Simulation summary

HSE06@PBE predicts that the (001) surface of ZrGeO4 [I41/a] (5.3 Å film) has an electron affinity of 3.10 eV.